| Compound | Space group | System | Method | Remark | Energy of formation [eV] |
|---|---|---|---|---|---|
| Co4Cu | I4/mmm | neutral Co vacancy (next to 12 Co), 25-atom cell, Cu-rich | DFT-PBEsol | - | 2.16 |
| AlB3N4 | P-43m | point defect V_N^0, 64-atom supercell, elemental reference states | DFT-PBEsol | - | 4.70 |
| MgSrBa2 | P4mm | point defect V_Ba^0 (13-fold site), 32-atom supercell, elemental reference states | DFT-PBEsol | - | 1.33 |
| B6PAs3Sb2 | P3m1 | point defect V_P^0, 48-atom supercell, elemental reference states | DFT-HSE06 | doubtful: it includes the strain energy of another functional's geometry | 3.90 |
| Hf3Fe2Ni | P4/mmm | neutral Hf vacancy (next to 8 Fe), 24-atom cell, from the pure elements | LAK | doubtful: it includes the strain energy of another functional's geometry | 3.61 |
| Al4Co2Mn | R-3m | point defect Al_i^0, 42-atom supercell, elemental reference states | DFT-r2SCAN | - | 0.64 |
| ScTi2Al4 | I4/mmm | neutral Ti vacancy, 28-atom cell, from the pure elements | r²SCAN+D3(BJ)-ATM | - | 2.57 |
| Hf6Ir5Rh | P-1 | neutral Ir vacancy (next to 7 Hf and 4 Ir), 24-atom cell, from the pure elements | AM05 | doubtful: it includes the strain energy of another functional's geometry | 2.58 |
| ZnCaGe | P6_3/mmc | point defect Zn_Ge^0, 24-atom supercell, elemental reference states | DFT-PBEsol | - | 1.21 |
| InSb5Te9 | P3m1 | point defect In_Sb^0 (site 3 of 5), 45-atom supercell, elemental reference states | DFT-HSE06 | doubtful: it includes the strain energy of another functional's geometry | -0.58 |
| GaIn4BAs6 | P1 | point defect Ga_In^0 (site 4 of 4), 36-atom supercell, elemental reference states | r²SCAN+D3(BJ) | doubtful: it includes the strain energy of another functional's geometry | -0.22 |
| Pb4SeTe3 | C2/m | neutral Te vacancy (site 1 of 3), 48-atom cell, from the pure elements | r²SCAN+rVV10 | doubtful: it includes the strain energy of another functional's geometry | 2.60 |
| Ga4Al2PAs5 | P1 | neutral H interstitial, 24-atom cell, from the pure elements | WC | doubtful: it includes the strain energy of another functional's geometry | 1.60 |
| Co3Ti7 | P6_3mc | point defect V_Ti^0 (site 2 of 3), 40-atom cell, Ti-rich growth conditions | SevenNet-l3i5 (machine-learned potential) | - | 2.09 |
| calcium diiodide | R-3m | point defect Ca_i^0, 36-atom cell, I-rich growth conditions | rVV10 | - | 7.13 |
| cubic double perovskite strontium gallium tantalate | - | point defect V_O^0, 40-atom supercell, elemental reference states | DFT-PBEsol | - | 5.39 |
| ZnCa | Cmcm | point defect V_Ca^0, 24-atom cell, Zn-rich growth conditions | PET-OMat-S (machine-learned potential) | - | 1.26 |
| W3GeSi5 | Fmm2 | point defect V_W^0 (next to 1 Ge and 9 Si), 27-atom supercell, elemental reference states | PET-OMat-S (machine-learned potential) | - | 3.25 |
| Al3In2P2As3 | C2 | point defect P_i^0, 30-atom supercell, elemental reference states | DFT (LDA) | doubtful: it includes the strain energy of another functional's geometry | 2.52 |
| Ga6AuY | P4/mmm | point defect Y_Ga^0 (next to 5 Ga), 32-atom supercell, elemental reference states | r²SCAN+SOC | - | 0.41 |
| Cr2ZrHf2N5 | R-3m | point defect V_Cr^0, 40-atom supercell, elemental reference states | DFT-PBEsol | doubtful | 0.48 |
| Sr15Ba | P4/mmm | point defect V_Sr^0 (site 5 of 7), 32-atom cell, Sr-rich growth conditions | PET-OMAD-S (machine-learned potential) | - | 0.88 |
| Zn3Hg2CdS6 | P3m1 | point defect V_S^0 (next to 1 Hg and 3 Zn), 48-atom supercell, elemental reference states | DFT-PBEsol | - | 2.23 |
| Mg4STe3 | Pmm2 | point defect V_Mg^0 (next to 4 Te), 32-atom supercell, elemental reference states | DFT-PBEsol | - | 3.92 |
| NiAgIn4 | P4/mmm | neutral Ni-on-In antisite, 24-atom cell, from the pure elements | DFT-r2SCAN | doubtful | 1.27 |
| Zn2STe | Cm | point defect H_i^0, 36-atom supercell, elemental reference states | DFT (LDA) | doubtful: it includes the strain energy of another functional's geometry | 1.28 |
| CsGeO6I | P312 | neutral O vacancy, 27-atom cell, from the pure elements | DFT-HSE06 | - | 1.42 |
| IrBa8O2 | P-1 | point defect V_Ba^0 (9-fold site), 33-atom supercell, elemental reference states | r²SCAN+D3(BJ)-ATM | - | 1.87 |
| GaPt9Mg2 | P4/mmm | point defect V_Pt^0 (site 2 of 4), 24-atom supercell, elemental reference states | MACE-MPA-0 (machine-learned potential) | - | 1.40 |
| Mo2TaSi6 | C222 | point defect V_Ta^0, 36-atom supercell, elemental reference states | vdW-DF3-opt2 | doubtful: it includes the strain energy of another functional's geometry | 2.91 |
| Nb5S2 | P-1 | neutral S vacancy, 28-atom cell, Nb-rich | DFT-HSE06 | doubtful: it includes the strain energy of another functional's geometry | 1.12 |
| BiIn2Pd8 | P4/mmm | point defect In_i^0, 33-atom supercell, elemental reference states | r²SCAN+SOC | doubtful: it includes the strain energy of another functional's geometry | 0.18 |